- La2Ni4PdSb3 (P-4m2): r2SCAN mean atomic volume 19 Å³/atom
- tetragonal V2Co2Ir (P4/mbm, #127): r2SCAN mean atomic volume 12 Å³/atom
- hexagonal SrPdGe (P-6m2, #187): r2SCAN mean atomic volume 24 Å³/atom
- tetragonal Na2BaU2O7 (I4/mmm, #139): r²SCAN+U mean atomic volume 16 Å³/atom